Simulation summary

## Ru5Ir (space group No. 189)
DFT (r2SCAN) results
density: 14.19 g/cm³
mean distance to the nearest neighbour: 2.648 Å
lattice constant a: 4.695 Å
lattice constant c: 4.276 Å
mean distance from the Ir site to its 12 nearest neighbours: 2.683 Å

## Sr4GeTeI2 (space group No. 10), -3% axial strain in the [100] direction
rev-vdW-DF2 results
remark: doubtful: the gap is so narrow that the bands may be crossed or inverted
theoretical smallest direct gap: 0.110 eV